one-shot HSE06 on r²SCAN+rVV10 orbitals and geometries gives a Pca2_1 Hf0.5Zr0.5O2 (111) slab in vacuum (3 cation layers) (P ∥ c, alternating Hf/Zr planes, 4 H2O(ads) per face and 1 H⁺ moved (P+ face → P− face) per 45 Å²) (remark: not checked against measurements; some molecules are loosely bound and turn easily; sensitive to the arrangement of H; the k-mesh can miss a band edge) an electron affinity (from the bulk band edge, polarization's positive face) of 1.20 eV and an electron affinity (from the bulk band edge, polarization's negative face) of 0.35 eV.
HSE06 on r²SCAN+rVV10 geometries predicts that a freestanding (001)-oriented film of TiO2 in the α-PbO2 structure (Pbcn, 6 cation layers thick) (Miller indices referred to a 4.5 × 5.5 × 4.9 Å cell, clean surface) (remark: not checked against measurements; the k-mesh can miss a band edge) has an electron affinity (from the bulk band edge, mean of both faces) of 3.94 eV.
r²SCAN+rVV10 predicts that an unsupported 5-cation-layer ZrO2 (111) slab cleaved from the monoclinic P21/c phase (4 HF adsorbed on each surface per 49 Å² cell) (remark: not checked against measurements; sensitive to the arrangement of H; the k-mesh can miss a band edge) has an electron affinity (from the bulk band edge, mean of both faces) of 3.71 eV.
r²SCAN+rVV10 gives a Pca2_1 HfO2 (010) slab in vacuum (6 cation layers) (polar axis [001], Cl-substituted surfaces, 1 O per 26 Å² on each face exchanged for 2 Cl apiece) (remark: not checked against measurements; the k-mesh can miss a band edge) an electron affinity (from the bulk band edge, mean of both faces) of 3.91 eV.
HSE06 on r²SCAN+rVV10 geometries predicts that a free-standing (0001) film of 3 cation layers cut from wurtzite (P63mc) AlN (2×2 cell, with 3 × (F⁻ added on the positive face and H⁺ added on the negative face) per 33 Å² cell) (remark: not checked against measurements; sensitive to the arrangement of H; the k-mesh can miss a band edge) has an electron affinity (from the bulk band edge, polarization's positive face) of 4.23 eV and an electron affinity (from the bulk band edge, polarization's negative face) of -0.59 eV.